Computed values

Compound	Symmetry	System	Functional	Calculated bandgap [eV]
monoclinic HfGe2SiO8	C2/m	at the lattice parameters of HfTi2SiO8	vdW-DF-C09	1.70